Calculated properties

With CCSD(T) with measured sublimation enthalpies and rev-vdW-DF2's formation energy of the solid, we obtain for the reaction IrH(PF3)4(g) + 1/2 Si2H6(g) → IrSi(s) + 4 PF3(g) + 2 H2(g) a reaction enthalpy at 298 K of 0.88 eV. Calculations on a neutral N atom interacting with a neutral Re atom in vacuum (lowest electronic state found) with scalar-relativistic r2SCAN yield an energy of the next electron configuration found above the lowest (0.2 Å apart) of 0.41 eV, an energy of the next electron configuration found above the lowest (0.25 Å apart) of 0.40 eV, an energy of the next electron configuration found above the lowest (0.3 Å apart) of 0.65 eV, an energy of the next electron configuration found above the lowest (0.7 Å apart) of 0.94 eV, an energy of the next electron configuration found above the lowest (0.8 Å apart) of 0.20 eV and an energy of the next electron configuration found above the lowest (0.9 Å apart) of 0.22 eV. With LAK on r2SCAN geometries, we obtain for an In atom (neighbours O at 2.06, 2.12, 2.15, 2.18 and 2.57 Å; nearest metal Ga at 3.08 Å; 2.17 Å from the defect) at an O vacancy (charge +1; the missing O was bonded to 3 In; nearest metals In at 1.9 Å, In at 2.2 Å, In at 2.3 Å, Ga at 3.0 Å and Zn at 3.1 Å) in amorphous indium gallium zinc oxide with an atomic ratio of In:Ga:Zn = 4:2:3 (remark: a learned potential made the glass; it may ionize in a larger cell; this form is never the stable one in HSE06) a net s spin on the atom (in its PAW sphere) of 0.020 electrons, a net p spin on the atom (in its PAW sphere) of 0.016 electrons and a net d spin on the atom (in its PAW sphere) of 0.005 electrons. With harmonic transition-state theory on r2SCAN+rVV10//rev-vdW-DF2, we obtain for Ni(CO)3* dissociation to Ni(CO)2* and CO* on the mixed Ni/Si termination of NiSi(010) (b < a < c setting) (remark: the same calculation in rev-vdW-DF2 missed its lab check on barriers) a log10 of the forward rate constant in s⁻¹ (200 °C) of 11.4, a log10 of the forward rate constant in s⁻¹ (300 °C) of 11.7, a log10 of the forward rate constant in s⁻¹ (400 °C) of 11.9 and a log10 of the backward rate constant in s⁻¹ (300 °C, per site at unit coverages) of 8.3.